Calculated properties

With DFT (r2SCAN), we obtain for VCrB<sub>2</sub> (C2/m) (4/4 superlattice) an average distance between Cr and its 7 nearest neighbours of 2.205 Å and an average distance between V and its 7 nearest neighbours of 2.224 Å.